LaH2I [#164]; N12-SX; calculated minimum vertical band gap: 3.466 eV; harmonic mean of the directional hole effective masses: 0.942 m_0